First-principles data

amorphous In-Ga-Zn oxide (In:Ga:Zn = 2:3:1), Ga atom (with a share of the trapped electrons; neighbours O at 1.88, 1.89, 1.96 and 2.02 Å; nearest metal In at 2.63 Å; 1.99 Å from the defect) at an O vacancy (charge 0; the missing O was bonded to 1 In and 2 Ga; nearest metals In at 1.4 Å, Ga at 2.0 Å, Ga at 2.5 Å, Zn at 3.5 Å and Ga at 3.5 Å) by LAK on r2SCAN geometries (remark: such values missed their lab check; a learned potential made the glass; the sign means little, as η is near 1) -> nuclear quadrupole coupling constant C_Q of ⁷¹Ga -12.0 MHz, asymmetry parameter η of the electric field gradient tensor 0.90
sphalerite-type AlN with Y occupying 16.7% of the cation sublattice, zero stress, one Al40Y8N48 special quasirandom structure (SQS) by r²SCAN (remark: not checked against measurements) -> ΔE vs. wurtzite (B4) -13.2 meV per formula unit
amorphous Ga-Zn oxide (Ga:Zn = 1:1), Zn atom (bonded to 4 O; 2.68 Å from the defect) at an O vacancy holding two H (charge +2; as one H on metal and a hydroxyl; the missing O was bonded to 2 Ga and 1 Zn; nearest metals Ga at 1.7 Å, Ga at 2.1 Å, Zn at 2.2 Å, Zn at 3.3 Å and Zn at 3.5 Å) by r²SCAN (remark: not checked against measurements; a learned potential made the glass; without the cell's charged background, about 0.2 eV higher per unit of positive charge; with the core hole its sign may differ) -> initial-state Zn 1s core-level binding energy shift relative to the Zn average in the defect-free film 0.34 eV, initial-state zinc 1s core-electron binding energy minus that of the same atom without the defect -0.07 eV
amorphous In-Zn oxide (In:Zn = 1:2), In atom (with a share of the trapped electrons; neighbours O at 2.13, 2.25, 2.28 and 2.32 Å; nearest metal Zn at 2.62 Å; 4.24 Å from the defect) at interstitial H (charge -1; as a hydroxyl; nearest metals Zn at 2.5 Å, Zn at 2.5 Å, Zn at 2.6 Å, Zn at 2.6 Å and In at 2.7 Å) by r²SCAN (remark: such values missed their lab check, which had only other elements; a learned potential made the glass; it may ionize in a larger cell; metals trap two of the electrons, and in HSE06 such forms are almost never as stable as charge +1) -> ¹¹⁵In NQCC (C_Q) -352 MHz, asymmetry parameter η of the electric field gradient tensor 0.22
the reaction HCO* → CH* + O* on Si-terminated PtSi(011) (axes b < a < c) by harmonic transition-state theory on optB88-vdW//rev-vdW-DF2 (remark: the same calculation in rev-vdW-DF2 missed its lab check on barriers) -> 200 °C forward rate constant, log10(k/s⁻¹) 1.1, 300 °C forward rate constant, log10(k/s⁻¹) 3.3, 400 °C forward rate constant, log10(k/s⁻¹) 4.9
gas-phase dissociation hfac → CF3CCHC(O)CF3 + O, parent molecule: the neutral radical of the hexafluoroacetylacetonato ligand by PBE0-D3(BJ)//ωB97X-D3(BJ) (remark: not checked against measurements) -> D_0 5.34 eV
α-AlF3(01-12) with one added AlF3 unit, ligand transfer F* + AlCl(CH3)2 → CH3* + AlFCl(CH3), which hands CH3 to the added Al atom (originally bonded to 5 F; already with 2 CH3 in place of as many F), 1.92 nm² cell by r2SCAN+rVV10 (remark: other bonds change too) -> ΔE_ZPE for the reaction, from isolated reactants to isolated products 0.00 eV
polar orthorhombic (Pca21) Hf0.5Zr0.5O2 with Zn on 6.25% of the cation sites and compensating vacancies on 3.12% of the O sites, stress-free, one quasi-random Hf15Zr15Zn2O62 cell, single domain, axis 1 the long one and 3 along the polarization as counted from fluorite by r²SCAN (remark: not checked against measurements) -> elastic stiffness constant C44 74 GPa, elastic stiffness constant C55 72 GPa, elastic stiffness constant C66 99 GPa
bixbyite Dy2O3, N dopant on an O site (NO) by DD-RSH-CAM (remark: this method missed its lab check on levels) -> ZPL for capture of a valence-band hole (initial charge state -1) 3.49 eV, E_rel (h⁺ capture at q = -1) 1.06 eV, mean phonon energy E_ph for capture of a hole by the -1 charge state 49 meV, lower bound on the HR factor for hole capture at charge -1 21.8, classical NMP hole-capture barrier (initial charge state -1) 1.39 eV, emission peak energy for radiative hole capture in charge state -1 2.43 eV
Al3Ni (Pnma), Ni antisite on the Al site (NiAl), the 8d Al site by LAK + defect scattering theory (remark: not checked against measurements) -> isotropic average of the dilute-limit defect resistivity per at.% 24.4 μΩ cm per at.%
B/Lu co-substituted wurtzite AlN with cation-site fractions of 8.33% B and 8.33% Lu, stress-free, one Al40B4Lu4N48 SQS, homogeneous ferroelectric reversal along the path through the layered-hexagonal nonpolar reference by r2SCAN+rVV10 (remark: not checked against measurements) -> ferroelectric switching barrier 261.9 meV per formula unit, total energy change on polarization reversal with the dopant configuration frozen -10.8 meV per formula unit, half of the polarisation reversal 2P_s along the c-axis 132.5 μC/cm2
quartz (SiO2) (P3_221), B dopant on a Si site next to a H interstitial (B_Si–H_i), charge +1, spin 1/2, about C1 symmetry, nucleus: Si with 4 O at 1.59 to 1.71 Å, 1.71 Å from the atom with the most spin by PBEsol on HSE06 geometries (remark: HSE06, which gave the structure, may spread the hole too far; the isotropic part lacks core polarization) -> ²⁹Si isotropic hyperfine coupling constant 16.7 MHz, anisotropic HF interaction constant b for ²⁹Si (defined by A∥ = a + 2b) -0.35 MHz
fluorinated monoclinic HfO2(001), with 7.6 bridging F per nm², recoil ejection of Hf from the surface, kick along the outward normal to the Hf atom, which has 4 Hf-O and 2 Hf-F bonds to the surface and lies 1.13 Å below the highest atom, 1.06 nm² cell at 0 K, one trajectory after a recoil of 17.35 eV by r2SCAN molecular dynamics (remark: may be off, as the trajectory didn't conserve energy well) -> restoring force F acting on the recoiling Hf atom at 138.08 fs 2.36 eV/Å, restoring force F acting on the recoiling Hf atom at 181.38 fs -1.24 eV/Å, restoring force F acting on the recoiling Hf atom at 225.27 fs 0.60 eV/Å, restoring force F acting on the recoiling Hf atom at 278.78 fs 0.19 eV/Å, restoring force F acting on the recoiling Hf atom at 330.17 fs -3.34 eV/Å, restoring force F acting on the recoiling Hf atom at 371.67 fs -0.70 eV/Å
adlayer of acac on the Co/Si-terminated CoSi2(110) surface, 1.62 nm² cell, acac: acetylacetonate by rev-vdW-DF2 (remark: not checked against measurements; lies above a mixture of thinner and denser layers in rev-vdW-DF2) -> adsorbate formation energy, averaged over all adsorbates at 4.3/nm², with respect to CH4(g), H2O(g) and H2(g) 4.91 eV
Si(100)-(2×1):H with one H on each dimer atom, etch step (*Ge)2(*SiH)SiH + HCl(g) → (*Ge)(*SiH)SiHCl + *GeH (HCl breaking the Si-Ge back bond; Ge in place of two of the site's Si neighbours), surface unit cell of 1.18 nm² by RPBE//r2SCAN+rVV10 (remark: not checked against measurements) -> E_ads of the reactant prior to reaction (more negative = stronger binding) 0.14 eV, ΔE from the separated reactants to the product 0.31 eV
Rh (Fm-3m), Se substituting for Rh at the unstable stacking fault for 1/6[11-2] slip on (111) by r²SCAN (remark: not checked against measurements) -> segregation energy at the site closest to the fault plane (negative = bound) -0.323 eV, change in fault energy per 1% of sites, estimated for a dilute random solid solution -20.1 mJ/m²